Ag2 Br2 S1 Sr2 Te1 [Imma, orthorhombic]
functional: BEEF-vdW
effective mass of electrons: 0.23 m0

Bi1 N1 O1 Th2 [I-4m2, tetragonal]
functional: r2SCAN
effective mass of electrons: 0.50 m0

Cl3 Li2 Tl1 [P-4m2, tetragonal]
functional: r²SCAN+rVV10
remark: doubtful
effective mass of electrons: 0.81 m0

Ag1 As2 Cu1 O4 [P1, triclinic]
functional: PBEsol
effective mass of electrons: 1.39 m0

Al3 Ga1 O16 Sb4 [C2, monoclinic]
functional: PBEsol
effective mass of electrons: 0.27 m0

InAl3P2Sb2 [R3m]
functional: r²SCAN+SOC
effective mass of electrons: 0.14 m0

Ag1 Ba1 Cu1 S1 Se1 [C2/m, monoclinic]
functional: PBEsol
remark: doubtful
effective mass of electrons: 0.47 m0

Ca1 O4 Y2 [Cmcm, orthorhombic]
functional: r2SCAN
effective mass of electrons: 0.80 m0

Hg1 Se2 Te1 [C2/m, monoclinic]
functional: TPSS
remark: doubtful
effective mass of electrons: 0.24 m0

BaSrNi2O6 [P-6m2]
functional: TM
effective mass of electrons: 1.37 m0

NaAcPb2S4 [I4/mmm]
functional: PBEsol
effective mass of electrons: 0.16 m0

In1 N4 Sc2 Y1 [P2/m, monoclinic]
functional: WC
effective mass of electrons: 0.28 m0

Ca2MnBr6 [C2/m], sheet, 1 layer
functional: rVV10
effective mass of electrons: 1.58 m0

Ag1 C1 N1 O1 [P21/m, monoclinic]
functional: rev-vdW-DF2
effective mass of electrons: 2.08 m0

Br1 H1 Na2 O1 [P21/m, monoclinic]
functional: LDA
effective mass of electrons: 0.34 m0

Hf1 S4 Sn1 [P21/m, monoclinic]
functional: SCAN
effective mass of electrons: 0.85 m0

As1 O8 P1 Tl6 [P3, trigonal]
functional: r2SCAN
effective mass of electrons: 0.41 m0

Pb2Ge5Se5Te2 [Imm2]
functional: r2SCAN
effective mass of electrons: 0.18 m0

Na2LiNb3Rh3In3 [Imm2]
functional: PBEsol
remark: doubtful
effective mass of electrons: 0.21 m0

Fr1 Lu1 Se2 [R-3m, rhombohedral]
functional: HSE12s
effective mass of electrons: 0.41 m0

TiS3 [Cmcm], sheet, 2 layers
functional: HSE06+D3
effective mass of electrons: 0.54 m0

BaPbAl4O8 [Pm]
functional: rMGGAC
remark: doubtful
effective mass of electrons: 3.79 m0

Ge1 S3 Sn1 [P21/c, monoclinic], sheet, 2 ML
functional: r²SCAN+rVV10
effective mass of electrons: 0.65 m0

Ag1 Au3 K4 S8 Zr2 [C2, monoclinic]
functional: r2SCAN
effective mass of electrons: 0.35 m0

Al1 Ga1 In2 S1 Se3 [Pm, monoclinic]
functional: r²SCAN+D3(BJ)
effective mass of electrons: 0.23 m0

MgGa2SeSTe2 [P1]
functional: TASK
remark: doubtful
effective mass of electrons: 0.60 m0

K2 O4 Rb1 Re1 [I-4, tetragonal]
functional: r2SCAN
remark: doubtful
effective mass of electrons: 3.25 m0

Fe1 H6 Mg1 Rb2 [P-3m1, trigonal]
functional: r2SCAN
effective mass of electrons: 1.42 m0

Br1 Cl3 Cs2 Sn1 [I4mm, tetragonal]
functional: mBEEF
effective mass of electrons: 0.30 m0

Hf2 S8 Sn1 Zr1 [C2/m, monoclinic], sheet, 1 ML
functional: BEEF-vdW
effective mass of electrons: 0.40 m0

Hf3ZrTi2S4Se8 [P1]
functional: HSE06+D3(BJ)
remark: doubtful: the cell may not be fully relaxed
effective mass of electrons: 0.55 m0

CrS2 [R3m], sheet, 2 layers
functional: LDA
effective mass of electrons: 0.88 m0